Computed values

ReRbF6 [R-3] was studied in r2SCAN, where its D_calc equals 5.01 g/cm³, its energy above the lowest-energy combination of other phases equals -52 meV per atom and its E_coh equals 4.34 eV atom⁻¹.
Within r2SCAN, TiSi2 [Immm] is found to have a ΔEf of -0.34 eV atom⁻¹. As measured, TiSi2 (Fddd) has a formation enthalpy of -42.9 kcal/mol (298 K).